Computed values

Ag₃TaS₄ in No. 215, Agᵢ | HSE06 hybrid DFT | transition level above valence band (+1/0) 2.03 eV | transition level below conduction band (+1/0) 0.75 eV | transition level above valence band (0/-1) 2.69 eV | transition level below conduction band (0/-1) 0.09 eV
ZnSc₂O₄ spinel, Li_Zn | DD-RSH-CAM | transition level above valence band (+1/0) 1.25 eV | transition level below conduction band (+1/0) 5.16 eV | transition level above valence band (0/-1) 1.41 eV | transition level below conduction band (0/-1) 5.00 eV